DFT results

Compound & Case & Method & Remark & Average Fe nearest-neighbor distance [angstrom] & Length of the shortest bond to iron [angstrom] & Longest first-neighbour distance around the iron atom [angstrom] & Fe off-center displacement [angstrom] & Magnetic moment per dopant atom [Bohr magnetons] & Average distance from the original host atom to its nearest neighbors before substitution [angstrom] \\
\hline
Fe-substituted 2H-MoSe2 (P63/mmc, 4.17% of Mo replaced, N_Fe = 6.7×10²⁰ cm⁻³) & bulk layered crystal, periodic array of neutral dopants, at the undoped r2SCAN+rVV10 lattice, site symmetry mm2 & r2SCAN+rVV10 & not checked against measurements; another form is close in energy, and other methods may prefer it & 2.423 & 2.412 & 2.444 & 0.12 & 2 & 2.530 \\